Calculated properties

Ti2NBr (Pmm2), +1.5% biaxial strain in the (001) plane by MACE-MPA-0 (machine-learned potential) -> energy relative to the unstrained cell 3.654 meV/atom, mean in-plane stress, positive in tension 2.615 GPa
In5GaSb6 (C2/m), sheared by +1.2% between the [010] and [001] axes by r²SCAN -> energy relative to the unstrained cell 0.177 meV/atom, shear stress 0.161 GPa
ordered InP0.2Sb0.8 (R3m), sheared by +4.5% between the [0001] and [1-100] axes by GGA-PBE -> energy relative to the unstrained cell 3.840 meV/atom, shear stress 0.784 GPa
ordered Mg0.5Zn0.5F2 (Cmmm), sheared by +3% between the [010] and [001] axes by LDA -> energy relative to the unstrained cell 1.314 meV/atom, shear stress 1.294 GPa
rhombohedral Sb (R-3m), under biaxial strain of +1.2% in the (0001) plane by GGA-PBE -> energy relative to the unstrained cell 2.606 meV/atom, mean in-plane stress, positive in tension 1.071 GPa
alpha-GaPO4 (P3121), +1.5% shear strain between [1-100] and [0001] by GGA-PBEsol -> energy relative to the unstrained cell 0.267 meV/atom, shear stress 0.531 GPa
ordered Hf0.5Zr0.5Se2 (Pc), under biaxial strain of -1% in the (010) plane by GGA-PBE -> energy relative to the unstrained cell 2.056 meV/atom, mean in-plane stress, positive in tension -1.321 GPa
ordered Sn0.375Ge0.625S0.5Se0.5, two-dimensional crystal, ε_biax = +3% in plane by PET-MAD-S 1.6 (machine-learned potential) (remark: doubtful: it relaxed to a cell whose proportions differ from the given one's by over 8%) -> energy relative to the unstrained cell 9.467 meV/atom, mean in-plane stress, positive in tension 2.096 N/m